Simulation summary

- CoNiSi2 in Pmc2_1, #26, (010) surface, 11.6 Å film: LDA WF 4.22 eV